Calculated properties

Formula	Space group	Case	Method	Remark	Result
α-arsenic telluride	C2/m, no. 12	Si interstitial defect (Si(i))	r2SCAN+rVV10 with HSE06 band edges	a lower state may be missing; the guest may have taken a host atom's site; spin-orbit coupling matters here, and is left out; this method missed its lab check	transition level (2+/0) above Ev 0.49 eV; transition level (2+/0) below Ec 0.27 eV
alpha-quartz SiO2	P3221	Bi on Si's site, net spin 0 μB at charge +1 and 1 μB at charge 0	HISS	this method missed its lab check	donor level (+/0) above Ev 2.89 eV; donor level (+/0) below Ec 6.08 eV